DFT results

glassy InGaZnO$_{4}$, O atom (bonded to 2 In and 1 Ga; 3.59 Å from the defect) at an O vacancy holding two H (charge 0; as two H on metals; the missing O was bonded to 2 In and 1 Zn; nearest metals In at 2.0 Å, In at 2.4 Å, Zn at 3.2 Å, Ga at 3.3 Å and Ga at 3.6 Å)
functional: LAK on r2SCAN geometries
remark: such values missed their lab check; a learned potential made the glass
¹⁷O quadrupolar coupling constant C_Q: 5.20 MHz